Simulation summary

Q: What does r2SCAN give for a Ga atom (neighbours O at 1.82, 1.82, 1.84 and 1.93 Å; nearest metal Zn at 2.80 Å) in amorphous In-Ga-Zn-O (In:Ga:Zn = 3:1:2) (quenched sample no. 2, free of defects) (remark: not checked against measurements; a learned potential made the glass)?
A: The initial-state Ga 1s core-level binding energy shift relative to the Ga average in the defect-free film is -0.18 eV.

Task: estimate the LC-ωPBE-D3(BJ)/SMD//B3LYP-D4 result for the aqueous cleavage of the B-O bond of B(OH)2-OSi(OH)3 (a cluster model of borosilicate glass) by HF with acetic acid (explicit solvation by 3 extra waters, 1 molar etchant in preassociated form, associative channel) (remark: this method missed its lab check; in ωB97M-V/SMD it lies below a neighboring minimum, so is no barrier from that side).
Answer: TS2 free energy referenced to the free reactants (H-transfer step, T = 25 °C) 20.3 kJ mol⁻¹

Task: estimate the scalar-relativistic r²SCAN result for the isolated neutral Kr–I diatomic system (lowest electronic state found, interaction energy divided by the bare nuclear Coulomb repulsion) (remark: not checked against measurements).
Answer: screening function of the repulsive pair potential at 0.3 Å 0.122, screening function of the repulsive pair potential at 0.35 Å 0.0970, screening function of the repulsive pair potential at 0.4 Å 0.0769, screening function of the repulsive pair potential at 0.45 Å 0.0613, screening function of the repulsive pair potential at 0.5 Å 0.0500 and screening function of the repulsive pair potential at 0.6 Å 0.0349

Q: What does rev-vdW-DF2//r²SCAN+rVV10 give for the reaction [C4H10O3P]* + Mo(cht)(CO)3 → [C4H10O3P]Mo(cht)(CO)2* + CO (Mo(cht)(CO)3 = tricarbonyl(cycloheptatriene)molybdenum) at a full inhibitor layer of butylphosphonic acid (bound by BuPO3H2 + OH* → PC4H10O3* + H2O; 5.4 per nm²) on amorphous Al₂O₃ with 7.2×10¹⁴ OH/cm² (supercell area of 1.11 nm²) (remark: not checked against measurements; one patch of a glass that a learned potential made; the reference layer relaxed to a lower form; the slab has a lower form)?
A: The E(adsorbed products) − E(separated reactants) is 2.08 eV and the ΔE_rxn (separated reactants → separated products) is 2.09 eV.

Task: estimate the transition-state theory on r²SCAN+rVV10 result for the reaction HfCp(NMe2)3 → Hf(C5H5)(NMe2)2* + NMe2* (HfCp(NMe2)3 = (cyclopentadienyl)tris(dimethylamido)hafnium) at a full inhibitor layer of ethanethiol (bound by EtSH → C2H5S* + ½ H2; 6.3 per nm²), less one molecule per cell, on pristine Ru(0001) (1.57 nm² supercell, gas pressure 10 Pa) (remark: not checked against measurements; from a constrained structure, not a true saddle; with estimated vibrations).
Answer: log10 of the frequency factor for reaction of the adsorbed molecule in s⁻¹ at 250 °C 8.4 and log10 of the surface reaction rate constant relative to the adsorbed state, k in s⁻¹, T = 250 °C -35.7

Q: What does ωB97M-V//ωB97X-D3(BJ) give for the gas-phase dissociation AsCl2(NHtBu) → AsCl(NHtBu) + Cl (remark: not checked against measurements)?
A: The bond dissociation energy at 0 K is 3.33 eV.

Q: What does RPBE + a Boltzmann size-effect model give for phi-AgIn₂ (orientation-averaged, single crystal, diffuse surface scattering (p = 0)) (remark: not checked against measurements; its bulk resistivity comes from a calculation that missed its lab check)?
A: The line resistivity at 295 K (5 nm CD, aspect ratio 1) is 36.7 μΩ-cm, the line resistivity at 295 K (10 nm CD, aspect ratio 1) is 26.1 μΩ-cm, the line resistivity at 295 K (20 nm CD, aspect ratio 1) is 20.9 μΩ-cm and the line resistivity at 295 K (50 nm CD, aspect ratio 1) is 17.9 μΩ-cm.

Task: estimate the HISS + transition-state theory with r²SCAN prefactors result for interstitial hydrogen in amorphous indium gallium oxide (In:Ga = 3:1) (number of atoms: 180, sample index: 1) (remark: a learned potential made the glass; the activation energy is too high, to judge by measurements; the highest saddle's energy is only estimated).
Answer: base-10 logarithm of the defect diffusivity in cm²/s at 100 °C in the +1 charge state -18.9, base-10 logarithm of the defect diffusivity in cm²/s at 200 °C in the +1 charge state -15.1, base-10 logarithm of the defect diffusivity in cm²/s at 300 °C in the +1 charge state -12.6 and base-10 logarithm of the defect diffusivity in cm²/s at 400 °C in the +1 charge state -10.9